Formula; Symmetry; System; experiment; Theory; Remark; Vacuum work function [eV]
(110) MgLa2Al surface; Fm-3m; 10.8 Å thin film; -; DFT (r2SCAN); -; 3.04
WMo4Si3; I4/mcm; (101) surface, 6.6 Å film; -; MVS; -; 4.40
(001) Mg2Rh surface; Cmcm; 13.4 Å thin film; -; hybrid DFT (HSE06); -; 3.49
(11-20) Au2SnBi surface; P-6m2; 6.7 Å thin film; -; HISS; -; 4.58
(10-10) ThIrAl surface; P-62m; 18.5 Å thin film; -; MS0; -; 2.92
(11-20) RhAl3 surface; P63/mmc; 8.5 Å thin film; -; hybrid DFT (HSE06); -; 4.58
CaMg2Cu4; -; slab cut parallel to the (100) plane, with a thickness of about 13 Å, orientation given in the ordered crystal's own axes; -; DFT (r2SCAN); -; 3.99
(110) Heusler HfNi2Al surface; -; 10.6 Å thin film; -; DFT (r2SCAN); -; 4.15
(100) Hf2CoSn surface; P21/m; 16.3 Å thin film; -; hybrid DFT (HSE06); -; 4.33
(100) NiBi surface; Cmcm; 7.4 Å thin film; -; MS-PBEl; -; 4.09
V5Al3; I-4m2; (100) surface, 7.4 Å film; -; DFT (r2SCAN); -; 4.51
(100) Nb2Si surface; I4/mcm; 6.1 Å thin film; -; DFT (r2SCAN); -; 3.55
(110) NbN surface; I41md; 4.1 Å thin film; NbN (phase not stated): work function 3.92 eV; hybrid DFT (HSE06); doubtful; 2.62
AlB2; -; slab cut parallel to the (10-11) plane, approx. thickness 10 Å, Mn instead of the outermost Al; -; DFT-LDA; -; 4.90
V2S; P4/nmm; atomically thin sheet, layer count 3; -; r2SCAN+D3(BJ); -; 4.36
AgBrCl; -; neutral Ag monovacancy in a sheet, supercell of 36 atoms; -; DFT (r2SCAN); -; 6.81
LaNi2Ga; P63/mmc; (10-10) surface, 7.2 Å film; -; r2SCAN+rVV10; -; 3.39
(100) Au2Cu2SnSb surface; I4mm; 8.3 Å thin film; -; r2SCAN+D3(BJ)-ATM+SOC; -; 4.57
Pt5Al; C2/m; (100) surface, 11.5 Å film; -; DFT-LDA; -; 5.71
(110) La5Ag3 surface; P4/mmm; 8.0 Å thin film; -; vdW-DF2; -; 2.38
(10-10) TiNb2Mo4Al surface; R-3m; 6.5 Å thin film; -; hybrid DFT (HSE06); -; 3.96
Sr2CuGe2; -; slab cut parallel to the (010) plane, film thickness ~9 Å, plane indexed on the ordered lattice, Ba replacing the outermost Sr atoms; -; hybrid DFT (HSE06); -; 2.61
ZrVSe4; P2/m; atomically thin sheet, layer count 2; -; rVV10; -; 5.61
ZrCrB; P4/nmm; (001) surface, 6.7 Å film; -; SCAN+rVV10; -; 3.81
IrZn8; -; slab cut parallel to the (100) plane, ~8 Å thick ({110} of the parent cubic lattice); -; DFT (r2SCAN); -; 3.94
Ca2AgIn; -; slab cut parallel to the (100) plane, roughly 10 Å in thickness, a {110} face of the cubic parent, outermost calcium substituted with lanthanum; -; AM05; -; 2.24
(001) MgIn8 surface; I4/mmm; 7.3 Å thin film; -; DFT (r2SCAN); -; 4.09
Sr3Ca4; I4/mmm; (101) surface, 9.0 Å film; -; r2SCAN+rVV10; -; 2.77
Sc2PtPdGa4; Amm2; (010) surface, 6.3 Å film; -; hybrid DFT (HSE06); -; 4.40
(100) YbMn2Ge2 surface; I4/mmm; 7.8 Å thin film; -; hybrid DFT (HSE06); doubtful; 3.78
(101) HfVAu4 surface; P4/mmm; 9.6 Å thin film; -; hybrid DFT (HSE06); -; 4.76
SrRh2Zn; -; slab cut parallel to the (11-20) plane, film thickness ~11 Å, plane indexed on the ordered lattice, Ru replacing the outermost Rh atoms; -; hybrid DFT (HSE06); -; 3.70